* tetragonal Sr2HfSnO6 (space group No. 87), lead atom occupying a tin lattice site, 1 in 4: PET-OMat-S (machine-learned potential) substitution energy 2.87 eV
* AgInHfS4 (space group Imma), Pb substituting for In, 1 in 4: HSE06 computed maximum gap around the Fermi energy 1.238 eV, computed highest occupied to lowest unoccupied eigenvalue gap 0.000 eV
* rhombohedral Si4GeSn3 (space group No. 146): PBEsol mean density of states in a window of roughly ±0.4 eV centred on EF 0.318 states/eV per atom
* hexagonal Ba2PdCuP2 (space group No. 187): SevenNet-0 (machine-learned potential) lowest zone-center optical phonon frequency (negative if imaginary) 51.23 cm^-1
* rhombohedral Sc4Ru2NiGa (space group No. 166): vdW-DF3-opt1 mean density of states in a window of roughly ±0.4 eV centred on EF 0.568 states/eV per atom
* alpha-AgGaO2 (space group No. 166), scandium atom occupying a gallium lattice site, 1 in 7: r2SCAN substitution energy -3.96 eV
* monoclinic VMo4 (space group No. 12): PBEsol mean density of states in a window of roughly ±0.2 eV centred on EF 0.534 states/eV per atom
* tetragonal BeAgVO4 (space group No. 82), neutral silver-site vacancy, 35-atom cell: DSH M_tot per cell 1 Bohr magnetons, largest on-site spin moment 0.144 Bohr magnetons
* tetragonal SrMg2PtGe (space group No. 107): r²SCAN+rVV10 mean density of states in a window of roughly ±0.4 eV centred on EF 0.411 states/eV per atom
* TiMnS4 (space group P2/m), I substituting for S (next to 1 Mn and 2 Ti), 1 in 24: r²SCAN+rVV10 mean density of states in a window of roughly ±0.4 eV centred on EF 0.251 states/eV per atom, spin polarisation near the Fermi level 51.76 %, M_tot per cell 19 Bohr magnetons, largest on-site spin moment 3.306 Bohr magnetons
* tetragonal Na2LiTeF (space group No. 123): HSE06 computed energy gap 3.25 eV
* monoclinic Hf5C4N (space group No. 12): r2SCAN shortest interatomic distance d_min 2.286 Å
* SrS2O6 (space group R3), sheet, 3 layers: r²SCAN+D3(BJ) (remark: doubtful) ionization potential 8.25 eV
* triclinic AlZn5SeTe5 (space group No. 1), far pair: HSE06 (remark: doubtful: it includes the strain energy of another functional's geometry) energy of the pair relative to the two isolated defects 0.130 eV
* monoclinic Ca4Mg2Co3Rh (space group No. 5): r2SCAN magnetic moment per atom 0.31 μ_B/atom
* Ra2CaSeO6 (space group Fm-3m), (110) surface, 11.7 Å film: r2SCAN conduction band minimum below the vacuum level 2.93 eV